Simulation summary

HSE06 on r2SCAN geometries gives a Ga atom (neighbours O at 1.82, 1.85 and 1.94 Å; nearest metal Zn at 2.84 Å; 1.83 Å from the defect) with the most spin in its sphere at an O vacancy holding one H (charge 0; as H on metal; the missing O was bonded to 1 In, 1 Ga and 2 Zn; nearest metals Ga at 1.8 Å, Zn at 2.1 Å, In at 2.4 Å, Zn at 2.5 Å and Ga at 3.5 Å) in non-crystalline InGaZnO4 formed by cooling at 3 kelvin per picosecond (remark: a learned potential made the glass; it may ionize in a larger cell; this form is never the stable one in HSE06) a net s spin on the atom (in its PAW sphere) of 0.085 electrons, a net p spin on the atom (in its PAW sphere) of 0.099 electrons and a net d spin on the atom (in its PAW sphere) of 0.014 electrons.